We ran LAK on r²SCAN geometries on an O atom (bonded to 2 Ga and 2 Zn; 2.84 Å from the defect) at an O vacancy holding two H (charge 0; as two H on metals; the missing O was bonded to 3 Zn; nearest metals Zn at 1.6 Å, Zn at 2.1 Å, Zn at 2.3 Å, Zn at 3.1 Å and In at 3.7 Å) in a-InGaZnO$_{4}$ model prepared by cooling at 270 K/ps (remark: such values missed their lab check; a learned potential made the glass) and found that its C_Q(¹⁷O) is -2.73 MHz. When solid Ta(C7H7)(C5H4Me) (C7H7 has SMILES C1=CC=C[CH-]C=C1) (molecular crystal, space group P21/c, 4 formula units per primitive cell) is calculated with rev-vdW-DF2, the d$_{avg}$(Ta–C) is 2.341 Å, the nearest C–H distance between neighboring molecules is 2.56 Å, the shortest intermolecular hydrogen–hydrogen contact distance is 2.17 Å and the shortest intermolecular carbon–carbon contact distance is 3.54 Å. When the reaction SiBr2I2* → SiBrI2* + Br* on Si-terminated TiSi(210) (axes b < c < a) is calculated with rev-vdW-DF2 (remark: this method missed its lab check; an adsorbate has partly split; an earlier saddle may be higher; it probably has a faster way to split; the saddle is mainly another motion than the bond's breaking), the intrinsic activation energy of the surface step, from the adsorbed reactant is 0.13 eV. When atomic H adsorbed on Ge(100)-(2×1), with one SH and one H on each dimer, and every SH on the same side of the row (coverage 0.78 per nm²) is calculated with r²SCAN+rVV10 (remark: a bond of the surface opens), the length of the shortest adsorbate-to-surface H-Ge bond is 1.54 Å. We ran r2SCAN meta-GGA on a single Cl atom inserted into amorphous Ru$_{50}$Ta$_{50}$ (in one cell, at the most stable site, with nearby atoms Ta 2.48, Ru 2.49, Ta 2.49, Ta 2.51, Ta 2.59 Å away) (remark: a learned potential made the glass) and found that its Bader charge on Cl is -0.88 e, its partial atomic volume Ω_Cl (rough estimate) is 17.8 Å³ and its maximum host-atom displacement (Ta atom) is 1.18 Å. When the gas-phase protolysis SiH3CH3 + HCl → SiH3Cl + CH4 is calculated with PW6B95-D3(BJ)//ωB97X-D3(BJ), the enthalpy change from reactants to products at 298 K is -94.7 kJ/mol. When loss of one Cl atom from adsorbed AlClF to the surface, forming AlF* and Cl*, on Al-terminated RuAl(100) is calculated with optB88-vdW//rev-vdW-DF2 (remark: this method puts whole depositions too far uphill), the reaction energy relative to isolated adsorbed species, without coadsorbate interactions is 0.23 eV. We ran r²SCAN + transition-state theory with a kT/h prefactor on an As DB with one Al, one Ga and one In back bond near the Al$_{2}$O$_{3}$/As-terminated In$_{0.5}$Ga$_{0.5}$As(001) interface (1.0 Å into the In0.5Ga0.5As from interface 2, the lower As-terminated (001) face of In0.5Ga0.5As against Al2O3, total charge 0, reaction: As• + NH3 → As-NH2 + H) (remark: one path at one site in one model; the bonds that change differ from those named; the released atom ends up bonded, not free; not checked against measurements) and found that its decadic logarithm of the forward rate constant in 1/s, corrected for zero-point energy, at 125 °C is 3.3, its decadic logarithm of the forward rate constant in 1/s, corrected for zero-point energy, at 400 °C is 7.5, its log10 of the ZPE-corrected reverse rate constant in s⁻¹ at 125 °C is -3.0 and its log10 of the ZPE-corrected reverse rate constant in s⁻¹ at 400 °C is 3.7. We ran rev-vdW-DF2//r²SCAN+rVV10 on TaCl$_{5}$ adsorbed on α-cristobalite SiO$_{2}$(101) with 4.9 Si-CH$_{3}$ per nm² (coverage 0.61 per nm², intact) (remark: not checked against measurements) and found that its electronic adsorption energy ΔE$_{ads}$, exothermic negative is -0.29 eV. When gaseous SbH2(NH2) (name: amidodihydridoantimony) is calculated with binary-encounter-Bethe (BEB) theory on Hartree-Fock orbitals with an ωB97M-V threshold (remark: not checked against measurements), the electron-impact TICS at 70 eV is 7.86 Å², the electron-impact TICS at 100 eV is 7.38 Å², the electron-impact TICS at 200 eV is 5.56 Å², the electron-impact TICS at 500 eV is 3.14 Å² and the electron-impact TICS at 1000 eV is 1.87 Å². We ran HSE06 on r²SCAN geometries on an O atom (bonded to 1 In and 3 Zn at 1.92 to 2.28 Å) in amorphous multicomponent oxide with In, Ga and Zn cations in a mole ratio of 1:1:2 (defect-free, quenched sample 2) (remark: such values missed their lab check; a learned potential made the glass) and found that its C_Q(¹⁷O) is -1.86 MHz. We ran optB88-vdW//r²SCAN+rVV10 on a full inhibitor layer of iodoethane (bound by EtI → C2H4* + I* + ½ H2) on bare W(110) (1.48 nm² cell, 2.7 molecules per nm²) (remark: r2SCAN+rVV10 missed its lab check on layers' densities and losses; the first product reacted further) and found that its layer-averaged reaction energy per molecule is -2.69 eV and its reaction energy for returning the most weakly bound molecule to the layer is -2.36 eV.